When monoclinic Tl$_{3}$NaCs$_{2}$Cl$_{6}$ (C2/m, no. 12) is calculated with r2SCAN+rVV10, the cesium electric field gradient (V$_{zz}$) is 3.41 ×10²¹ V/m², the EFG asymmetry (Cs) is 0.51, the unsigned quadrupole coupling constant (QCC) of Cs is 0.283 MHz, the highest pure quadrupole resonance frequency of cesium is 0.059 MHz, the sodium electric field gradient (V$_{zz}$) is 0.60 ×10²¹ V/m² and the EFG asymmetry (Na) is 0.46.
We ran r²SCAN on orthorhombic Eu$_{3}$CmV$_{4}$O$_{16}$ (C222, no. 21) and found that its conduction-band effective mass along a is 19 m₀.
We ran r²SCAN on rhombohedral Rh$_{4}$NiGe$_{2}$ (R$\bar{3}$m, no. 166) and found that its unscreened free-electron (Drude) plasma energy is 4.18 eV, its minimum unscreened ħω_p over polarizations is 3.88 eV, its lowest volume plasmon energy E$_{p}$ is 20.46 eV, its Q$_{LSP}$ (−ε′/ε″) at 633 nm is 0.09, its solar absorptance α$_{s}$ (opaque) is 40 % and its visible transmittance T$_{vis}$ at a film thickness of 10 nm is 22 %.
When monoclinic K$_{3}$SbBr$_{6}$ (P2$_{1}$/c, no. 14) is calculated with r2SCAN+rVV10, the electron effective mass along b is 1.1 m₀, the electron effective mass m$_{e}$* at 3° from a is 2.6 m₀ and the m$_{e}$* at 3° from the ab-plane normal is 5.2 m₀.
When orthorhombic Rb$_{6}$Si$_{10}$O$_{23}$ (Amm2, no. 38) is calculated with r²SCAN, the formation energy relative to the convex hull is 7 meV per atom, the atomisation energy per atom is 5.81 eV/atom and the ρ$_{calc}$ is 3.09 g/cc.
We ran r2SCAN shifted to the HSE06 gap+SOC on Sr3PbH2 (Cmcm) and found that its calculated absorption onset energy minus bandgap is 0.51 eV, its direct absorption onset at α = 10 μm⁻¹ is 1.20 eV, its coefficient of direct absorption for 589 nm light is 41 per μm and its η$_{max}$ of an ideal 0.5 μm thick solar cell (direct transitions only) is 3.6 %.
When monoclinic Zr$_{2}$PuMg$_{3}$N$_{6}$ (C2/m, no. 12) is calculated with r2SCAN shifted to the HSE06 gap, the long-wavelength refractive index is 2.85, the electronic contribution to the dielectric constant is 8.11, the index of refraction at 589 nm is 3.30, the long-wavelength refractive-index anisotropy is 0.520, the 589 nm birefringence is 0.925 and the direct absorption onset at α = 1 μm⁻¹ is 1.81 eV.
When triclinic MgCoSn$_{2}$V$_{3}$P$_{6}$O$_{24}$ (P1, no. 1) is calculated with r2SCAN+U, the nearest-neighbour bond length d(P–O) is 1.49 Å, the nearest-neighbour bond length d(V–O) is 1.84 Å, the nearest-neighbour bond length d(Mg–O) is 1.98 Å, the nearest-neighbour bond length d(Co–O) is 2.00 Å and the nearest-neighbour bond length d(Sn–O) is 2.23 Å.